[r2SCAN] Co3GeAs2 (Pnma): net moment = 0.00 μB per atom